Simulation summary

Formula  Case  Theory  Remark  Result
bare RuAl(110) surface  ordered monolayer of the carboxylic acid C12H24O3 (R-COOH → RCOO* + ½ H2, R = 11-hydroxyundecyl)  optB88-vdW on rev-vdW-DF2 geometries  this kind of calculation missed its lab check; r2SCAN+rVV10's magnetism here may be an artefact  grafting density σ with minimum energy per molecule (σ = 3.19, 3.99 or 5.32) 5.32 molecules/nm²
clean monoclinic ZrO2(001)  ordered monolayer of the carboxylic acid C9H18O2 (R-COOH → RCOO* + H*, R = octyl, H* on a surface anion)  r²SCAN+rVV10 on rev-vdW-DF2 geometries  this kind of calculation missed its lab check; at one density or more, includes a rearrangement of the surface  energetically most favourable coverage on a per-molecule basis, of 2.48 and 3.73 2.48 molecules/nm²
bare Al(111) substrate  ordered monolayer of the amine C6H7N (R-NH2 → RNH2*, R = phenyl)  r²SCAN+rVV10 on rev-vdW-DF2 geometries  this kind of calculation missed its lab check; at one density or more, not every molecule is bonded to the surface  grafting density σ with minimum energy per molecule (σ = 3.63, 4.15 or 4.84) 4.15 molecules/nm²
bare tetragonal SrTiO3(001), TiO2-ended  ordered monolayer of the carboxylic acid C7H6O2 (R-COOH → RCOO* + H*, R = phenyl, H* on a surface anion)  r²SCAN+rVV10 on rev-vdW-DF2 geometries  this kind of calculation missed its lab check  grafting density σ with minimum energy per molecule (σ = 2.2, 3.3 or 4.95) 3.30 molecules/nm²
bare Ni(111) substrate  ordered monolayer of the phosphonic acid C12H27O3P (R-PO(OH)2 → RPO3H* + ½ H2, R = dodecyl)  BEEF-vdW on rev-vdW-DF2 geometries  this kind of calculation missed its lab check  grafting density σ with minimum energy per molecule (σ = 3.21, 3.85 or 4.81) 4.81 molecules/nm²
bare Ag(111) substrate  ordered monolayer of the phosphonic acid C11H25O3P (R-PO(OH)2 → RPO3H* + ½ H2, R = undecyl)  r²SCAN+rVV10 on rev-vdW-DF2 geometries  this kind of calculation missed its lab check  grafting density σ with minimum energy per molecule (σ = 3.47, 3.97 or 4.63) 3.97 molecules/nm²